Calculated properties

Compound, Theory, Remark, Result
amorphous Ti44Si33Ta23 oxide, r²SCAN with HSE06's shift, a learned potential made the glass, computed optical band gap Eg from the Tauc plot 4.539 eV; refractive index at 633 nm 1.953
amorphous Hf40Ti38Al22 oxide, r²SCAN with HSE06's shift, a learned potential made the glass, computed optical band gap Eg from the Tauc plot 4.151 eV; refractive index at 633 nm 2.129
a-La18.3Nb12Ga4.9O64.8, r²SCAN with HSE06's shift, a learned potential made the glass, computed optical band gap Eg from the Tauc plot 4.681 eV; refractive index at 633 nm 2.081
"amorphous arsenic-tellurium-sulfur (44 at.% As, 37 at.% Te and 19 at.% S)", r²SCAN with HSE06's shift, "a learned potential made the glass; this method failed a lab check: Tauc gap, between like materials", computed optical band gap Eg from the Tauc plot 0.920 eV
a-HZO (Hf:Zr = 57:43), r²SCAN with HSE06's shift, a learned potential made the glass, computed optical band gap Eg from the Tauc plot 5.177 eV; refractive index at 633 nm 2.161
amorphous Hf/Ta-doped Y2O3 (5 cation % Hf and 5 cation % Ta), r²SCAN with HSE06's shift, a learned potential made the glass, computed optical band gap Eg from the Tauc plot 5.226 eV; refractive index at 633 nm 2.001
amorphous Si90B10 oxynitride with 81% N, r²SCAN with HSE06's shift, a learned potential made the glass, computed optical band gap Eg from the Tauc plot 4.441 eV; refractive index at 633 nm 1.953
amorphous Si70K30 oxide, r²SCAN with HSE06's shift, a learned potential made the glass, computed optical band gap Eg from the Tauc plot 6.160 eV; refractive index at 633 nm 1.468
a-Hf23.9Si9.3Al2.5O52.7N11.6, r²SCAN with HSE06's shift, a learned potential made the glass, computed optical band gap Eg from the Tauc plot 4.454 eV; refractive index at 633 nm 2.046
a-Si21P7.5Al4.3O67.2, r²SCAN with HSE06's shift, a learned potential made the glass, computed optical band gap Eg from the Tauc plot 7.369 eV; refractive index at 633 nm 1.485
"amorphous germanium-tellurium-selenium-sulfur (32 at.% Ge, 10 at.% Te, 30 at.% Se and 28 at.% S)", r²SCAN with HSE06's shift, "a learned potential made the glass; this method failed a lab check: Tauc gap, between like materials", computed optical band gap Eg from the Tauc plot 1.503 eV
a-Al31.5Zr11.1O33.9N23.6, r²SCAN with HSE06's shift, a learned potential made the glass, computed optical band gap Eg from the Tauc plot 3.889 eV; refractive index at 633 nm 2.064
"amorphous germanium-arsenic-sulfur (38 at.% Ge, 32 at.% As and 30 at.% S)", r²SCAN with HSE06's shift, "a learned potential made the glass; this method failed a lab check: Tauc gap, between like materials", computed optical band gap Eg from the Tauc plot 0.640 eV
amorphous Nb54Ta46 oxide, r²SCAN with HSE06's shift, a learned potential made the glass, computed optical band gap Eg from the Tauc plot 4.167 eV; refractive index at 633 nm 2.121
"amorphous germanium-antimony-selenium (25 at.% Ge, 35 at.% Sb and 40 at.% Se)", r²SCAN with HSE06's shift, "a learned potential made the glass; this method failed a lab check: Tauc gap, between like materials", computed optical band gap Eg from the Tauc plot 0.674 eV
amorphous Si60B32Zr8 oxide, r²SCAN with HSE06's shift, a learned potential made the glass, computed optical band gap Eg from the Tauc plot 6.662 eV; refractive index at 633 nm 1.499